{"compound": "h-boron nitride", "system": "Rh dopant on a B site, atoms exchanged with reservoirs of the pure elements", "method": "DFT-HSE06", "remark": "a hybrid suits this metal reservoir poorly; not checked against measurements", "formation energy E_f of the defect with charge -3 for a Fermi level at the top of the valence band [eV]": 21.02}
{"compound": "Si-Si bond hydrolysis (Si cluster model: SiH2(SiH3)-SiH3, assisting ion: F⁻, solvent: water)", "system": "microsolvated by 3 additional H2O, c(etchant) = 1 mol/L, direct path without an adduct", "method": "ωB97M-V/SMD//B3LYP-D4", "remark": "this method missed its lab check; the change with temperature is unreliable; rough, as its top isn't a saddle", "activation free energy at 80 °C (largest rise from the reactants or any earlier minimum) [kJ mol⁻¹]": 119.0, "log10(k_Eyring/s⁻¹) per bond at 80 °C with 1 mol/L etchant": -4.7}